When L10 PdCo (FM) is calculated with GGA-PBE, the cell parameter a is 2.666 angstrom, the length of lattice vector c is 3.755 angstrom, the ρ is 10.29 g/cm³ and the mean nearest-neighbor separation is 2.661 angstrom. When NiSrBaAsO$_{6}$ (space group P4/nmm) is calculated with PET-OMat-S (machine-learned potential), the incompressibility is 119 GPa.